Nb3B4 (space group Immm)
functional: r²SCAN with spin–orbit coupling
remark: not checked against measurements
electron-phonon coupling constant λ: 0.349
transport electron-phonon coupling constant λ_tr (along a): 0.342
transport electron-phonon coupling constant λ_tr (along b): 0.367
transport electron-phonon coupling constant λ_tr (along c): 0.366
logarithmic average phonon energy ω_log: 35.8 meV

MoCo2B4 (space group Immm)
functional: DFT (PBEsol)
remark: not checked against measurements
electron-phonon coupling constant λ: 0.172
transport electron-phonon coupling constant λ_tr (along a): 0.160
transport electron-phonon coupling constant λ_tr (along b): 0.198
transport electron-phonon coupling constant λ_tr (along c): 0.168
logarithmic average phonon energy ω_log: 35.2 meV